First-principles data

| crystal | space group | system | method | remark | result |
|---|---|---|---|---|---|
| TiSn3S7Se | P3m1 | -4.5% uniaxial strain along [11-20], other dimensions held | rev-vdW-DF2 | doubtful | total energy per atom referenced to zero strain 19.36 meV atom⁻¹ |
| ZrHf2S6 | P-3m1 | - | PBE+rVV10L | - | harmonic mean of the directional hole effective masses 0.734 m0 |
| tetragonal CdZnS₂ | P4̄m2 | (001) plane strained biaxially by +2.25%, remaining dimensions unchanged | PBEsol | doubtful | direction-averaged optical dielectric constant 6.332; long-wavelength refractive index n_∞ averaged over polarisation directions 2.516 |
| monoclinic HfTa₃C₄ | C2/m | - | PET-OMat-S (machine-learned potential) | - | volume 11.5 A^3/atom |